First-principles data

Crystal; System; Method; Remark; Result
amorphous Si3N4 with 4.3 NH2 and 4.3 NH per nm²; "reaction N-H* + Ru(EtCp)2 → N-Ru(EtCp)* + EtCpH (Ru(EtCp)2 = bis(ethylcyclopentadienyl)ruthenium) at a full inhibitor layer of trichloro(propyl)silane (bound by Si(nPr)Cl3 + H* → SiC3H7Cl2* + HCl; 2.6 per nm²), 1.16 nm² cell, gas at 10 Pa"; transition-state theory on ωB97M-V//r2SCAN+rVV10; "not checked against measurements; a higher saddle may lie on the way; its edge-sharing tetrahedra may be unusually reactive; one patch of a glass that a learned potential made; the slab has a lower form; with estimated vibrations"; "log10 of the net rate per site in s⁻¹ at 150 °C, ignoring competing reactions -44.9; log10 of the net rate per site in s⁻¹ at 250 °C, ignoring competing reactions -36.6; log10 of the net rate per site in s⁻¹ at 350 °C, ignoring competing reactions -30.9"
bare Ir(111); "F atom (bonded to Si; one of 2 alike) of intact adsorbed SiF2, coverage 0.98 per nm²"; RPBE ΔSCF on r2SCAN+rVV10 geometries; not checked against measurements; ΔBE(F 1s) vs. F bonded to Si in SiF2(g) (adsorbate-free surface work function Φ added) -2.73 eV